Computed values

Nb3Al [Pm-3n], free-standing 0.86 nm diameter [110] nanowire, 24 atoms per repeat, as Al6Nb18 | PBEsol on rescaled r²SCAN geometries (remark: this method missed its lab check on elements' work functions) | work function Φ: 3.52 eV
oxygen vacancy close to the interface between amorphous SiO<sub>2</sub> and (-201) β-Ga<sub>2</sub>O<sub>3</sub>, 5.7 Å into the amorphous SiO2 from interface 1, at a site bonded to 2 Si | r2SCAN meta-GGA (remark: one site in one model; a metastable level in HSE06; not converged with the cell's size; the same calculation in HSE06 missed its lab check) | defect transition energy (+2/+1) measured upward from the top of the β-Ga<sub>2</sub>O<sub>3</sub> valence band: 1.75 eV
oxygen vacancy (V_O) close to the interface of arsenic-terminated In<sub>0.5</sub>Ga<sub>0.5</sub>As(001) with Al<sub>2</sub>O<sub>3</sub>, 1.8 Å into the amorphous Al2O3 from interface 1, the upper As-terminated (001) face of In0.5Ga0.5As against Al2O3, at a site bonded to 4 Al | HSE06 hybrid DFT (remark: one site in one model; this method missed its lab check) | Fermi contact coupling of 27Al at the atom carrying the most spin, charge state -1: 326.7 MHz
amorphous ternary oxide containing gallium and zinc in a mole ratio of 2 to 1, Ga atom (bonded to 4 O; 3.49 Å from the defect) at interstitial H (charge -1; as a hydroxyl; nearest metals Ga at 2.4 Å, Ga at 2.6 Å, Ga at 2.9 Å, Zn at 3.0 Å and Ga at 3.1 Å) | LAK on r²SCAN geometries (remark: such values missed their lab check; a learned potential made the glass; metals trap two of the electrons) | ⁷¹Ga QCC (C_Q): -17.5 MHz